Computed values

Cs2KSb in F-43m, carriers: electrons | a model fitted to full electron-phonon transport (PBEsol, on bands fitted to HSE06's) | maximum n-type power factor (direction-averaged, from a model fitted to full matrix elements) 4.2 μW/(cm K²)
PbBiTeI3 in P3m1, carriers: electrons | a model fitted to full electron-phonon transport (PBEsol, on bands fitted to HSE06's, with spin-orbit coupling) | maximum n-type power factor (direction-averaged, from a model fitted to full matrix elements) 11 μW/(cm K²)
BeNH in P4/nmm, carriers: electrons | a model fitted to full electron-phonon transport (PBEsol, on bands fitted to HSE06's) | maximum n-type power factor (direction-averaged, from a model fitted to full matrix elements) 24 μW/(cm K²)
Pb2TeI2 in R-3m, carriers: electrons | a model fitted to full electron-phonon transport (PBEsol, on bands fitted to HSE06's, with spin-orbit coupling) | maximum n-type power factor (direction-averaged, from a model fitted to full matrix elements) 6.1 μW/(cm K²)
RbTlO2 in R-3m, carriers: electrons | a model fitted to full electron-phonon transport (PBEsol, on bands fitted to HSE06's) | maximum n-type power factor (direction-averaged, from a model fitted to full matrix elements) 3.4 μW/(cm K²)
Ag2ZnTeI2 in P3m1, carriers: electrons | a model fitted to full electron-phonon transport (PBEsol, on bands fitted to HSE06's, with spin-orbit coupling) | maximum n-type power factor (direction-averaged, from a model fitted to full matrix elements) 7.2 μW/(cm K²)
CsLuO2 (cesium lutetium oxide) in P63/mmc, carriers: electrons | a model fitted to full electron-phonon transport (PBEsol, on bands fitted to HSE06's) | maximum n-type power factor (direction-averaged, from a model fitted to full matrix elements) 6.6 μW/(cm K²)
Cd2SiO4 in Fd-3m, carriers: electrons | a model fitted to full electron-phonon transport (PBEsol, on bands fitted to HSE06's) | maximum n-type power factor (direction-averaged, from a model fitted to full matrix elements) 2.9 μW/(cm K²)
MgCd2P2 (magnesium cadmium phosphide) in P-3m1, carriers: electrons | a model fitted to full electron-phonon transport (PBEsol, on bands fitted to HSE06's) | maximum n-type power factor (direction-averaged, from a model fitted to full matrix elements) 30 μW/(cm K²)
CsRbAu2 in Fm-3m, carriers: electrons | a model fitted to full electron-phonon transport (PBEsol, on bands fitted to HSE06's, with spin-orbit coupling) | maximum n-type power factor (direction-averaged, from a model fitted to full matrix elements) 13 μW/(cm K²)
Rb2ScInO4 in Pmma | a model fitted to full electron-phonon transport (PBEsol, on bands fitted to HSE06's) | maximum n-type power factor (direction-averaged, from a model fitted to full matrix elements) 2.4 μW/(cm K²)